Crystal & Space group & Functional & Lowest optical phonon at the zone centre (negative if imaginary) [cm⁻¹] \\
\hline
La12Pb3Al & P4/mmm & DFT (PBEsol) & 31.41 \\
LuOH & F-43m & MACE-MPA-0 (machine-learned potential) & 276.9 \\
trigonal Au$_2$Ca$_3$Mg$_2$Sb$_4$ & P$\bar{3}$m1 & MACE-MPA-0 (machine-learned potential) & 20.33 \\
Fe2MnNi5 & Pmmm & SevenNet-0 (machine-learned potential) & 113.5 \\